Simulation summary

Crystal; Symmetry; Method; Effective mass of electrons [m_e]
HfTi₂Ni₄Sb₄; I4̄2m; r2SCAN; 1.20
C₅H₉NO₅Rh; P1̄; r2SCAN+rVV10; 19.00
CoHPO₃·H₂O; Pca2₁; r2SCAN+U+rVV10; 18.00
Li₂CaOsO₆; P2₁/c; r2SCAN; 0.75
KLiNp₂Cl₈; P1̄; r2SCAN+rVV10; 31.00
K₅TcO₆; C2/m; r2SCAN; 2.60
KAuCO₃; Ibca; r2SCAN; 1.90
Na5AuSe12; P21; r2SCAN+rVV10; 2.30